DFT results

Within PBEsol, a Ga substitutional on B (Ga_B) in hexagonal zirconium iron boride ZrFe3B2 (space group P6/mmm, hexagonal) (1 in every 12 substituted) is found to have an energy of substitution of 1.4 eV. Within r2SCAN, rhombohedral praseodymium thallium telluride PrTlTe2 (space group R-3m, rhombohedral) is found to have a mean atomic volume of 37 Å3/atom. the monoclinic ordered InP0.8Sb0.2(0 1 0) surface (space group Cm, monoclinic) (6.4 Å slab) was studied in HSE06, where its ⟨d_NN⟩ equals 2.562 Å, its film thickness t from the outermost nuclear positions equals 5.178 Å and its minimum distance between any two atoms equals 2.509 Å. An Au substitutional on Nb (Au_Nb) in 2H-NbS2 (space group P63/mmc, hexagonal) (1 in every 8 substituted) was studied in SCAN (remark: doubtful: it includes the strain energy of another functional's geometry), where its energy of substitution equals 4.1 eV. A neutral Si-on-In antisite defect (Si_In) in hexagonal Zr4InSiC2 (space group P-6m2, hexagonal) (simulation box of 32 atoms) was studied in r2SCAN+D3(BJ)-ATM, where its average DOS within approximately ±0.4 eV of the Fermi level equals 0.336 states/eV per atom. Within r2SCAN, a Fe substitutional on Al (Fe_Al) (site 3 of 3) in ZrGa2-type TiAl2 (1 in every 24 substituted) is found to have an energy of substitution of 0.8 eV. Within HSE06, the (100) surface of RuFeSi (space group Cmcm) (5.7 Å film) is found to have a total magnetic moment per atom of 1.1 μB/atom. Within vdW-DF2, an In substitutional on Zn (In_Zn) (3-fold site) in rhombohedral magnesium zinc tungsten oxide MgZn2WO6 (space group R3, rhombohedral) (1 in every 8 substituted) (remark: doubtful: the moment doesn't fit the electron count, so bands are partly filled on this k-mesh) is found to have a net magnetic moment of the simulation cell (spin only) of 0.834 Bohr magnetons and a maximum local spin moment of 0.193 Bohr magnetons. Zr substituting for K in rhombohedral KNbO3 (space group R3m) (1 in 7) was studied in PBEsol, where its energy of substitution equals -0.4 eV. Within SevenNet-l3i5 (machine-learned potential), a Hf substitutional on Ta (Hf_Ta) in tetragonal ordered Ta0.5Nb0.5Mo (space group P4/mmm, tetragonal) (1 in every 8 substituted) is found to have an energy of substitution of 0.2 eV. Within optPBE-vdW, hexagonal Mo3VS6Se2 (space group P-6m2, hexagonal) is found to have an average DOS within approximately ±0.4 eV of the Fermi level of 0.131 states/eV per atom, a degree of spin polarisation around E_F of -8.57 % and a maximum local spin moment of 0.905 Bohr magnetons. The (1 1 0) surface of tetragonal Hf2FeIn intermetallic (space group P4/mmm, tetragonal) (8.6 Å slab) was studied in mBEEF, where its average DOS within approximately ±0.2 eV of the Fermi level equals 0.839 states/eV per atom. Within PET-OMat-S (machine-learned potential), Te substituting for Br in Cs2SnBr2Cl4 (space group I4/mmm) (1 in 8) is found to have an energy of substitution of 2.5 eV. Within optPBE-vdW, a S substitutional on Se (S_Se) (next to 2 Hf and 1 Te) in a sheet of HfTeSe4 (1 in every 24 substituted) (remark: doubtful: it includes the strain energy of another functional's geometry) is found to have an energy of substitution of -0.4 eV. monoclinic ordered Mg0.5Zn0.5S0.75Se0.25 (space group Pm, monoclinic) was studied in r2SCAN, where its calculated largest E_g near the Fermi energy equals 2.868 eV and its calculated HOMO-LUMO gap equals 2.868 eV. Within LDA, the orthorhombic Mg2CdS2Se(0 1 0) surface (space group Cmc21, orthorhombic) (10.7 Å slab) is found to have a valence band maximum below the vacuum level of 6.3 eV. Within MS-PBEl, a neutral Fe-on-Ti antisite defect (Fe_Ti) in cubic TiFeNiAl intermetallic (space group F-43m, cubic) (pure-element reservoirs, 32-atom supercell) (remark: doubtful: it includes the strain energy of another functional's geometry) is found to have an energy of formation of 1.1 eV. Within PBEsol, the (1 1 0) surface of tetragonal Mo2RuCu intermetallic (space group P4mm, tetragonal) (4.5 Å slab) is found to have a work function of 4.7 eV. Within LDA, a Cl substitutional on Te (Cl_Te) in trigonal scandium iridium telluride Sc6IrTe2 (space group P31m, trigonal) (1 in every 12 substituted) is found to have an average DOS within approximately ±0.4 eV of the Fermi level of 1.021 states/eV per atom. Within r2SCAN, a neutral H interstitial (H_i) in rhombohedral palladium sulfide Pd3S8 (space group R-3, rhombohedral) (simulation box of 33 atoms) is found to have an average DOS within approximately ±0.4 eV of the Fermi level of 0.458 states/eV per atom. Within r2SCAN, the rhombohedral chromium carbide Cr3C2(0001) surface (space group R-3c, rhombohedral) (6.8 Å slab) is found to have a surface energy of 2.9 J m⁻². Within r2SCAN+SOC, orthorhombic rhodium germanide Rh2Ge (space group Pnma, orthorhombic) is found to have an average DOS within approximately ±0.4 eV of the Fermi level of 0.679 states/eV per atom. Within PBEsol, the (1 1 0) surface of lautite (CuAsS) (space group Pnma, orthorhombic) (3.6 Å slab) is found to have a surface energy of 0.6 J m⁻². GaAl3As3Sb (space group P3m1) was studied in PBEsol, where its formation energy equals -0.3 eV/atom.